Simulation summary

[r²SCAN on r²SCAN+rVV10 geometries] bare zinc-blende ZnS(110), surface Zn atom (bonded to 3 S, and to O of the adsorbate; 0.3 Å below the adsorbate-free surface's top heavy atom) beside intact adsorbed EtOH, coverage 0.82 per nm²: Bader charge of Zn (ground state) = 1.01 e, Bader charge of Zn (with the core hole, counting its charge) = 1.52 e
[r²SCAN on r²SCAN+rVV10 geometries] bare wurtzite ZnO(10-10) surface, surface Zn atom (bonded to 3 O, and to O of the adsorbate; 0.1 Å above the adsorbate-free surface's top heavy atom) beside the adsorbed product of the step MeOH → OMe* + H* (MeOH dissociates at a bond to H), coverage 0.75 per nm² (remark: the product may have lower forms): Bader charge of Zn (ground state) = 1.29 e, Bader charge of Zn (with the core hole, counting its charge) = 1.86 e
[r2SCAN] CuAu-I ordered InGaAs2 in P-4m2, Sn on In's site next to Zn on Ga's site, In and Ga in alternate (001) planes (the real alloy is mostly random), charge 0, atom: Zn with 4 As at 2.46 to 2.51 Å, part of the defect: Bader charge of Zn (ground state) = 0.58 e
[r2SCAN] zinc-blende GaP in F-43m, Zn on Ga's site next to a vacancy of P, charge 0, atom: Zn with 3 P at 2.29 Å, part of the defect (remark: the vacancy's electrons may be shared out unevenly): Bader charge of Zn (ground state) = 0.60 e